Calculations on the (110) surface of A15 Mo3Ge (Pm-3n) (ending in half a plane of Ge over Mo) with DFT-r2SCAN yield a tensile surface stress averaged over directions of 3.6 N/m.
With DFT-HSE06, we obtain for P-site O in Ca3Ga2P4 (C2/c) (on the 8f position with (x, y, z) = (0.15, 0.09, 0.94)) (remark: further charges may be stable) a transition level above valence band (+1/-1) of 0.98 eV and a transition level below conduction band (+1/-1) of 0.70 eV.
Calculations on the (100) LaFeSi2 surface (Cmcm) (LaFeSi2-terminated, with LaFeSi2 beneath) with DFT-r2SCAN yield an outer atoms move out from slab middle (Fe) of -0.41 Å and an outer atoms move out from slab middle (La) of -0.04 Å.
Calculations on interstitial Cr in C-type scandium sesquioxide with DD-RSH-CAM (remark: further charges may be stable) yield a transition level above valence band (+1/0) of 6.53 eV and a transition level below conduction band (+1/0) of 0.76 eV.
With DFT-HSE06, we obtain for Ge-site B in dicalcium germanide (Fm-3m) a transition level above valence band (+1/0) of 0.45 eV, a transition level below conduction band (+1/0) of 0.58 eV, a transition level above valence band (0/-1) of 0.87 eV and a transition level below conduction band (0/-1) of 0.16 eV.
Calculations on S-site As in platinum disulphide (R-3m) (under the most favorable growth conditions for the defect) with r2SCAN+rVV10 with HSE06 band edges (remark: further charges may be stable) yield a formation energy with Fermi level in mid gap of 1.21 eV.
With DFT-HSE06, we obtain for the (01-11) surface of Ba5Ta4O15 (P-3m1) (ending in O over Ba, from the bulk band edges) an ionization potential of 4.39 eV.
With r2SCAN+rVV10 with HSE06 band edges, we obtain for Se-site P in zirconium triselenide (P2_1/m) (2e site, x = 0.04, y = 0.25, z = 0.83, in the growth limit that most favours the defect) a formation energy with Fermi level at valence band top (charge +1) of 1.30 eV, a formation energy with Fermi level at valence band top (charge 0) of 1.25 eV and a formation energy with Fermi level at valence band top (charge -1) of 1.69 eV.
Calculations on the (001) Y4In2O surface (P2_1/m) (In-terminated, with Y beneath) with DFT-r2SCAN yield a work function of 3.65 eV.
With DFT-r2SCAN, we obtain for a substitutionally disordered alloy of Cu2Zn0.75Co0.25GeS4 (I-42m) a volume of 18.4 Å³ per atom.
Calculations on a neutral P vacancy in KH2PO4 (Fdd2) (P-rich) with DFT-r2SCAN yield a unrelaxed formation energy of 16.71 eV and a change of net moment of 1 μB.
Calculations on the (100) LiNb13O33 surface (C2/m) (terminated by half a plane of O, with Nb, O, half a plane of O, NbO, O, half a plane of O and NbO2 beneath, from the bulk band edges) with DFT-HSE06 yield an ionization potential of 6.89 eV.
With r2SCAN+rVV10, we obtain for the (101) BaCdSb2 surface (I4/mmm) (Sb-terminated, with Sb and Cd beneath) a work function of 4.39 eV.
Calculations on a neutral C monovacancy in Sc2NiPtC (P4/mmm) (at the C-rich extreme) with DFT-r2SCAN yield a unrelaxed formation energy of 0.81 eV and a change of net moment of 0.0 μB.
Calculations on a neutral Hf monovacancy in MgHf2O5 (Cmcm) (at the Hf-rich extreme) with DFT-r2SCAN yield a change of net moment of 0.0 μB.
Calculations on a vacancy of O next to interstitial H in HfZrO4 (Pc) (an ordered alloy) with PBE0 yield a binding energy (positive if they attract) (v_O(+2) + H_i(+1) → v_O–H_i(+3)) of -0.13 eV, a binding energy (positive if they attract) (v_O(0) + H_i(-1) → v_O–H_i(-1)) of 0.75 eV, a binding energy (positive if they attract) (v_O(-1) + H_i(-1) → v_O–H_i(-2)) of 0.67 eV and a binding energy (positive if they attract) (v_O(-2) + H_i(-1) → v_O–H_i(-3)) of 0.56 eV.
With DFT-r2SCAN, we obtain for a neutral Ir monovacancy in Mg2Ir3Sb (P-3m1) (Wyckoff position 2d (1/3, 2/3, 0.66), Ir-rich conditions) a unrelaxed formation energy of 0.14 eV and a change of net moment of 0.0 μB.
With DFT-r2SCAN, we obtain for the (110) NiPt4 surface (I4/m) (terminated by half a plane of Ni, with Pt beneath) an outer atoms move out from slab middle (Ni) of -0.31 Å.
With r2SCAN+rVV10, we obtain for the (0001) HgCdTeSe surface (R3m) (Te-terminated, with Hg beneath and, on the other side, Cd-terminated, with Se beneath) a mean surface energy of 0.63 J/m² and a mean tensile surface stress averaged over directions of 0.0 N/m.
With DFT-r2SCAN, we obtain for the (011) surface of Cu2TiS4 (Imma) (ending in half a plane of Cu over Cu and S) a surface energy of 0.50 J/m².
With r2SCAN with HSE06 band edges, we obtain for Ba-site La in BaSi6ON8 (Imm2) (under the most favorable growth conditions for the defect) (remark: further charges may be stable) a formation energy with Fermi level at valence band top (charge +1) of -2.08 eV.
With DFT-r2SCAN, we obtain for the (131) Mg5ZnO6 surface (C2/m) (Mg5ZnO6-terminated, with Mg5ZnO6 beneath) an empty surface states below conduction bottom of 0.76 eV and a tensile surface stress averaged over directions of 3.6 N/m.
Calculations on the (001) AgCd2InSe4 surface (I-42m) (terminated by half a plane of Cd, with 2 Se beneath) with r2SCAN+rVV10 yield a surface energy of 0.54 J/m².
Calculations on the (0001) niobium monoarsenide surface (P-6m2) (terminated by half a plane of As, with Nb beneath) with DFT-r2SCAN yield a work function of 5.35 eV.
With r2SCAN with HSE06 band edges, we obtain for Al-site Si in Al2CS (P-4m2) a transition level above valence band (+1/0) of 1.15 eV and a transition level below conduction band (+1/0) of 0.04 eV.
With DFT-HSE06, we obtain for P on Te's site next to a vacancy of Cd in zinc-blende CdTe (F-43m) (remark: the host may rearrange around P_Te–v_Cd(-1); P_Te–v_Cd can rearrange into a lower defect) a binding energy (positive if they attract) (P_Te(-1) + v_Cd(0) → P_Te–v_Cd(-1)) of 0.30 eV.
With DFT-r2SCAN, we obtain for the (110) Cu2InAlS4 surface (I-4) (S-terminated, with CuAl beneath, from the bulk band edges) an electron affinity of 4.32 eV.
With r2SCAN+rVV10, we obtain for the (101) stannite-type Cu2CdSnTe4 surface (terminated by half a plane of Cd, with Te beneath, from the bulk band edges) an ionization potential of 4.83 eV.
Calculations on the (001) surface of Ba2B2O5 (P21/c) (ending in half a plane of O over BO, B, BaO2, Ba, O, O, Ba, BaO2, B, BO, 2 O and BO) with DFT-r2SCAN yield an outer atoms move out from slab middle (O) of -1.11 Å.
With r2SCAN+rVV10 with HSE06 band edges, we obtain for a Sn antisite on the Zn site in ZnSnSbAs (Cc) (under the most favorable growth conditions for the defect) (remark: further charges may be stable) a formation energy with Fermi level at valence band top (charge +2) of 0.45 eV, a formation energy with Fermi level at valence band top (charge +1) of 0.95 eV and a formation energy with Fermi level at valence band top (charge 0) of 1.46 eV.
Calculations on O-site Cl in K2Ge(IO3)6 (R-3) (18f site at (0.05, 0.57, 0.36), in equilibrium with the host's decomposition products) with r2SCAN with HSE06 band edges (remark: further charges may be stable) yield a formation energy with Fermi level in mid gap of 2.55 eV.
With r2SCAN+rVV10 with HSE06 band edges, we obtain for Li on Sr's site in Sr3GeO (Pnma) (site 8d at 0.22 0.03 0.72, in the growth that favours it most) a formation energy with Fermi level at valence band top (charge 0) of 0.84 eV and a formation energy with Fermi level at valence band top (charge -1) of 0.84 eV.